DFT results

1. α-cristobalite SiO2(101) with 4.9 single silanols per nm², reaction O-Zr(MeCp)2(OMe)* + H2O → O-Zr(MeCp)2(OH)* + MeOH (co-reactant's ligand exchange; following O-H* + Zr(MeCp)2Me(OMe) → O-Zr(MeCp)2(OMe)* + CH4; the grafted Zr is bonded to one O of the surface), 1.63 nm² cell: transition-state theory on RPBE//r²SCAN+rVV10 (remark: r2SCAN+rVV10 missed its lab check on barriers; a higher saddle may lie on the way) log10 of the barrier-crossing rate in s⁻¹ per vacant site from the gas phase at 100 °C and 1 Torr -7.3, log10 of the barrier-crossing rate in s⁻¹ per vacant site from the gas phase at 200 °C and 1 Torr -5.4, log10 of the barrier-crossing rate in s⁻¹ per vacant site from the gas phase at 300 °C and 1 Torr -4.2, log10 of the barrier-crossing rate in s⁻¹ per vacant site from the gas phase at 400 °C and 1 Torr -3.3